Calculated properties

With hybrid DFT (HSE06), we obtain for Ga9Al7O24 in P1 a calculated band-gap energy of 5.3 eV. Calculations on Pd4Se in Cmcm with DFT (r2SCAN) yield a magnetic moment per atom of 0.0 μ_B/atom. With DFT (PBE), we obtain for the dimerized surface with H2N–Si–Si(NH)–Br units at an applied strain of +1.5% a strain and steric energy penalty of 0.94 eV per dimer and an E_ion of 4.69 eV. With r2SCAN, we obtain for MoTe2, doped with 10^19 cm⁻³ Nb, grown at 700 °C with anion share 0.7 a log10 hole carrier concentration (cm-3) of 18.78, an acceptor ionization energy of 0.0649 eV and a supersaturation expressed as a chemical potential difference of -0.639 eV.